hexagonal ruthenium metal (P63/mmc), C at an interstitial site, lowest-energy site, C coordinated by 6 Ru / DFT-r2SCAN / ħω_min of the three C normal modes (frozen host) 69 meV / C vibrational energy ħω (middle of three modes, frozen host lattice) 80 meV / highest of the three localised-mode energies of carbon (frozen host) 80 meV